crystal  symmetry  case  theory  remark  result
ZrPtIn5  P4/mmm, no. 123  Pt-site Fe, site fraction 1/4  PBEsol  doubtful  net spin magnetic moment per cell 0.328 μB
Sn2Si4C3Ge3  P1  neutral Si vacancy (site 4 of 4), 24-atom cell, from the pure elements  PET-OMat-S (machine-learned potential)  -  defect formation energy -0.24 eV
NbSnS3Se  P3m1, no. 156  S-site As (site 6 of 6), site fraction 1/18  optB88-vdW  doubtful: it includes the strain energy of another functional's geometry  substitutional energy 1.55 eV
Zr2Pt2GaAl  P-6m2, no. 187  neutral antisite Ga on the Zr sublattice, relative to the pure elements, supercell of 36 atoms  r2SCAN  -  defect formation energy 1.51 eV
Mg2Cu4SiGeS6Se2  Cm  -  HSE06  -  energy of mixing ΔE_mix (reference states: MgCu2SiS3Se and MgCu2GeS3Se, both in space group Cm) 1.017 meV/atom
BaMg6Zn4  P-6m2  neutral Mg-on-Zn antisite (8-fold site), 33-atom cell  HSE06  -  density of states within about 0.4 eV of the Fermi energy 0.348 states/eV per atom
YFeGe  I4/mmm, no. 139  (100) facet, 4.0-Å-thick slab  HSE06  -  density of states within about 0.2 eV of the Fermi energy 0.365 states/eV per atom; spin polarisation near the Fermi level 61.31 %; maximum site-projected spin moment 2.880 μB
AgCu3  Imma, no. 74  (110) facet, 7.9-Å-thick slab  HSE06  -  calculated bandgap energy 0.00 eV
ZnMoO4  C2/c, no. 15  -  rVV10  -  orientationally averaged effective hole mass (harmonic average) 1.420 m₀; isotropic shear modulus μ (Hill approximation) 33.92 GPa; E_Hill 85.63 GPa; ν (Hill average) 0.262
Co3Ni3In2  Fmmm  -  r2SCAN  doubtful: it includes the strain energy of another functional's geometry  energy of mixing ΔE_mix (reference states: Ni3In and Co3In, both in space group Pm-3m) -0.814 meV/atom
Zn5S2SeTe2  Cm  (010) surface, 4.0 Å film  HSE12  -  calculated bandgap energy 3.89 eV
ScZrSi  P4/nmm  (100) surface, 8.0 Å film  MACE-MPA-0 (machine-learned potential)  -  surface formation energy 1.49 J m⁻²